amorphous 1:4:1 indium-gallium-zinc oxide, Ga atom (bonded to 4 O; 2.80 Å from the defect) at an O vacancy (charge 0; the missing O was bonded to 1 In, 2 Ga and 1 Zn; nearest metals Ga at 1.5 Å, Zn at 1.8 Å, In at 2.3 Å, Ga at 2.8 Å and Zn at 3.1 Å)
functional: r²SCAN
remark: such values missed their lab check; a learned potential made the glass; the sign means little, as η is near 1
quadrupole coupling C_Q of ⁷¹Ga: 13.9 MHz
field-gradient asymmetry η: 0.96

gaseous PhCN, name: benzonitrile
functional: binary-encounter-Bethe (BEB) theory on G0W0 levels//ωB97X-D3(BJ)
remark: not checked against measurements
electron energy at the peak of the ionization cross section: 76 eV

wurtzite aluminum nitride, nitrogen–gallium complex (N_i–Ga_Al), charge +2, spin 1/2, about C1 symmetry, nucleus: Al with 4 N at 1.83 to 2.00 Å, 2.48 Å from the atom with the most spin
functional: PBEsol on HSE06 geometries
remark: the isotropic part lacks core polarization
isotropic ²⁷Al hyperfine coupling a: 30.9 MHz
axial ²⁷Al hyperfine coupling b (A∥ = a + 2b): 5.31 MHz

anatase TiO2 (I41/amd), Au migration by the interstitial mechanism, path: the lowest for long-range travel, charge +3
functional: r²SCAN
remark: not checked against measurements
lowest principal value of the saddle's elastic dipole less the ground state's orientation average (positive if it expands the crystal): -5.5 eV
middle principal value of the saddle's elastic dipole less the ground state's orientation average (positive if it expands the crystal): 4.1 eV
highest principal value of the saddle's elastic dipole less the ground state's orientation average (positive if it expands the crystal): 10.4 eV

reaction Ru(CH2CHCH2)2(cod)* → Ru(CH2CHCH2)(cod)* + CH2CHCH2* on Ru(0001) precovered with 1.9 CH2CHCH2 per nm², 1.59 nm² cell, cod: 1,5-cyclooctadiene
functional: harmonic transition-state theory on optB88-vdW//rev-vdW-DF2
remark: the same calculation in rev-vdW-DF2 missed its lab check on clean surfaces' barriers; the path may rise further; a lower path may have been missed; only an estimate, as no saddle converged; may be too fast, as any rise to the separated fragments isn't counted
log10 of the forward rate constant in s⁻¹ (200 °C): 7.8
log10 of the forward rate constant in s⁻¹ (300 °C): 8.8
log10 of the forward rate constant in s⁻¹ (400 °C): 9.4

clean rutile GeO2 (110) surface, ordered monolayer of the sulfonic acid C12H26O3S (R-SO3H → RSO3* + H*, R = dodecyl, H* on a surface anion), 1-molecule cell, 2.8 molecules/nm²
functional: rev-vdW-DF2
remark: this kind of calculation missed its lab check; sensitive to the slab's thickness; such tilts were far too large
tilt of the tails from the surface normal: 58 degrees

Al2O3/GaN(0001), Al atom (bonded to 4 O at 1.76 to 1.86 Å; 2.1 Å from the defect's centre; 2.2 Å into the amorphous Al2O3 from the interface at the Ga face (0001) of GaN) at an O vacancy with added 2 H (charge +2; 0.9 Å into the amorphous Al2O3 from the interface at the Ga face (0001) of GaN) in a stack
functional: r²SCAN ΔSCF on HSE06 geometries
remark: atoms' shifts narrowly missed their lab check; one small model of the interface; the glass has partly ordered; the frozen core made Al's shifts 12% off in test molecules
core-level Al 2p binding-energy shift (relative to the same atom without the defect): 1.50 eV

aqueous-phase scission of the gallium–phosphorus bond in Ga(OH)2(H2O)-PH2 (a molecular model for GaP) by HF, 1 further explicit water, etchant at 1 M, pathway in which the metal is attacked first by the new group
functional: ωB97M-V/SMD//B3LYP-D4
remark: this method missed its lab check; includes the metal's uptake of water; the metal may hold too few waters
electronic energy of the second intermediate relative to the separated reactants (with the bond whole and a new group other than water on the metal): -57.3 kJ/mol